Sr6Mn5O15 (strontium manganese oxide) [R32, #155], 300 K by r2SCAN+U => cutoff frequency for 50% of the phonon heat transport in 100 nm grains 67 cm-1, cutoff frequency for 90% of the phonon heat transport in 100 nm grains 303 cm-1
ordered In0.5Al0.5O [R-3m, #166], 600 K by DFT-r2SCAN (remark: These force constants put the top of the spectrum at 704 cm⁻¹, where frozen waves give 798, so the fit is doubtful) => cutoff frequency for 50% of the phonon heat transport in 100 nm grains 162 cm-1, cutoff frequency for 90% of the phonon heat transport in 100 nm grains 414 cm-1